Calculated properties

Task: estimate the ωB97M-V//PBE0-D3(BJ) result for the gas-phase reaction Si(OMe)3(OtBu) → Si(OMe)2(OtBu) + OMe (remark: not checked against measurements).
Answer: reaction enthalpy for bond cleavage at 298 K 522.4 kJ mol⁻¹, reaction Gibbs energy, ΔrG, at T = 298 K and p = 1 bar 467 kJ mol⁻¹, reaction Gibbs energy, ΔrG, at T = 500 K and p = 1 bar 428 kJ mol⁻¹ and reaction Gibbs energy, ΔrG, at T = 700 K and p = 1 bar 389 kJ mol⁻¹

Q: What does r2SCAN-D4//PBE0-D3(BJ) give for the gas-phase reaction BiH2(SH) → BiH2 + SH (remark: not checked against measurements)?
A: The reaction enthalpy for bond cleavage at 298 K is 222.2 kJ mol⁻¹.

Q: What does r2SCAN-D4//PBE0-D3(BJ) give for the gas-phase reaction BMe2(CH2tBu) → BMe2 + CH2tBu (remark: not checked against measurements)?
A: The reaction enthalpy for bond cleavage at 298 K is 379.2 kJ mol⁻¹.

Q: What does ωB97M(2)//PBE0-D3(BJ) give for the gas-phase reaction MoH6 → MoH5 + H (remark: not checked against measurements)?
A: The reaction enthalpy for bond cleavage at 298 K is 263.5 kJ mol⁻¹.